Within r²SCAN+rVV10, orthorhombic CsBi2Cl7 (Cmmm) is found to have a shortest Bi–Cl bond length of 2.71 Å and a shortest Cs–Cl bond length of 3.67 Å. Within DFT (r2SCAN), Ba3Ag2Sn2 (C2/m) is found to have a shortest Ag–Sn bond length of 2.92 Å and a shortest Ba–Ag bond length of 3.40 Å. Within r²SCAN+rVV10, FrN4 (P6/mmm) is found to have a nearest-neighbour spacing d(N–N) of 1.13 Å and a shortest Fr–N bond length of 3.42 Å. monoclinic Na3Ca2TaO6 (C2/m) was studied in DFT (r2SCAN), where its shortest Ta–O bond length equals 2.01 Å, its shortest Ca–O bond length equals 2.32 Å and its shortest Na–O bond length equals 2.37 Å. monoclinic Cu3TiO4 (P21/c) was studied in r²SCAN+U, where its shortest Cu–O bond length equals 1.81 Å and its shortest Ti–O bond length equals 1.92 Å. Within DFT (r2SCAN), tetragonal Y2Co5GaB2 (P4/mbm) is found to have a shortest Co–B bond length of 2.10 Å, a shortest Y–B bond length of 2.60 Å and a shortest Co–Ga bond length of 2.62 Å. Within DFT (r2SCAN), trigonal RbTa(PO4)2 (P-3) is found to have a shortest P–O bond length of 1.48 Å, a shortest Ta–O bond length of 1.96 Å and a shortest Rb–O bond length of 3.10 Å. Within r²SCAN+rVV10, rhombohedral Ca3EuBr8 (R-3m) is found to have a shortest Ca–Br bond length of 2.91 Å and a shortest Eu–Br bond length of 2.99 Å. In6SnCl8 (R-3) was studied in r²SCAN+rVV10, where its shortest In–Cl bond length equals 2.80 Å and its shortest Sn–Cl bond length equals 2.80 Å. Within DFT (r2SCAN), monoclinic Li2CdUSe4 (P2/m) is found to have a shortest Li–Se bond length of 2.73 Å, a shortest U–Se bond length of 2.80 Å and a shortest Cd–Se bond length of 2.83 Å. Within r²SCAN+rVV10, orthorhombic BaPtSb2 (Cmcm) is found to have a shortest Pt–Sb bond length of 2.68 Å and a shortest Ba–Sb bond length of 3.57 Å. Within r²SCAN+rVV10, monoclinic Sn6AsSe3S2 (C2/m) is found to have a shortest Sn–As bond length of 2.87 Å, a shortest Sn–S bond length of 2.87 Å and a shortest Sn–Se bond length of 2.90 Å. Within DFT (r2SCAN), cubic Hf3PTe3 (I4132) is found to have a shortest Hf–P bond length of 2.57 Å and a shortest Hf–Te bond length of 2.87 Å. tetragonal Ca2PdPt4Ga3 (P-4m2) was studied in DFT (r2SCAN), where its shortest Pt–Ga bond length equals 2.42 Å, its shortest Pd–Pt bond length equals 2.65 Å and its shortest Ca–Pt bond length equals 3.05 Å. trigonal RaNiOsO6 (P312) was studied in r²SCAN+U, where its shortest Os–O bond length equals 1.85 Å, its shortest Ni–O bond length equals 2.03 Å and its shortest Ra–O bond length equals 2.75 Å. Within DFT (r2SCAN), orthorhombic ZnScGaO4 (Imma) is found to have a shortest Zn–O bond length of 1.97 Å, a shortest Ga–O bond length of 2.00 Å and a shortest Sc–O bond length of 2.08 Å. tetragonal Cs2Hg2GeI4 (I4/mmm) was studied in r²SCAN+rVV10, where its shortest Hg–Ge bond length equals 2.83 Å, its shortest Ge–I bond length equals 2.99 Å and its shortest Cs–I bond length equals 3.83 Å. Within DFT (r2SCAN), tetragonal Sr2CaPd4Ge3 (P-4m2) is found to have a shortest Pd–Ge bond length of 2.48 Å, a shortest Ca–Pd bond length of 2.78 Å and a shortest Sr–Pd bond length of 3.35 Å. orthorhombic MgCoBO4 (Pnma) was studied in r²SCAN+U, where its shortest B–O bond length equals 1.46 Å, its shortest Co–O bond length equals 1.88 Å and its shortest Mg–O bond length equals 2.02 Å. monoclinic FrSiS3 (Cc) was studied in r²SCAN+rVV10, where its shortest Si–S bond length equals 2.03 Å, its nearest-neighbour spacing d(S–S) equals 2.11 Å and its shortest Fr–S bond length equals 3.51 Å. monoclinic CsFe2PdCl8 (C2/m) was studied in r²SCAN+U+rVV10, where its shortest Fe–Cl bond length equals 2.18 Å, its shortest Pd–Cl bond length equals 2.41 Å and its shortest Cs–Cl bond length equals 3.45 Å. monoclinic nickel(IV) fluoride (NiF4) (C2/m) was studied in r²SCAN+U+rVV10, where its nearest-neighbour spacing d(F–F) equals 1.40 Å and its shortest Ni–F bond length equals 2.01 Å. Within DFT (r2SCAN), orthorhombic SrMg7Zn5 (Imm2) is found to have a nearest-neighbour spacing d(Zn–Zn) of 2.72 Å, a shortest Mg–Zn bond length of 2.80 Å, a nearest-neighbour spacing d(Mg–Mg) of 2.90 Å and a shortest Sr–Mg bond length of 3.35 Å. CrCoSi2 (P21) was studied in DFT (r2SCAN), where its shortest Co–Si bond length equals 2.25 Å and its shortest Cr–Si bond length equals 2.33 Å. monoclinic Rb2CrSnCl6 (C2/m) was studied in r²SCAN+U+rVV10, where its shortest Cr–Cl bond length equals 2.42 Å, its shortest Sn–Cl bond length equals 2.76 Å and its shortest Rb–Cl bond length equals 3.27 Å. Within r²SCAN+rVV10, triclinic C15H14ClN3O5 (P-1) is found to have a nearest-neighbour spacing d(C–C) of 1.38 Å and a shortest C–Cl bond length of 1.73 Å. rhombohedral Y2MnAl3 (R-3m) was studied in DFT (r2SCAN), where its shortest Mn–Al bond length equals 2.75 Å and its shortest Y–Al bond length equals 3.21 Å. Within DFT (r2SCAN), MgRuSn (I4mm) is found to have a shortest Ru–Sn bond length of 2.76 Å and a shortest Mg–Ru bond length of 2.77 Å. orthorhombic Hf6TaIn5 (Cmmm) was studied in DFT (r2SCAN), where its shortest Hf–In bond length equals 2.99 Å and its shortest Hf–Ta bond length equals 3.00 Å. Within r²SCAN+U, CsNaUCl6 (P-31c) is found to have a shortest U–Cl bond length of 2.64 Å, a shortest Na–Cl bond length of 2.81 Å and a shortest Cs–Cl bond length of 3.50 Å. orthorhombic Sc2Pt2Al (Immm) was studied in DFT (r2SCAN), where its shortest Pt–Al bond length equals 2.55 Å and its shortest Sc–Pt bond length equals 2.77 Å. rhombohedral Mo3C2 (R-3c) was studied in DFT (r2SCAN), where its shortest Mo–C bond length equals 2.10 Å.